Simulation summary

A W atom occupying an As lattice site (WAs) in monoclinic As₂Se₃ (4e Wyckoff site, 3 Se neighbours, mean distance 2.43 Å) was studied in r2SCAN+rVV10 (remark: this charge state isn't settled), where its tungsten Bader net charge at a total defect charge of -1 equals 1.31 e.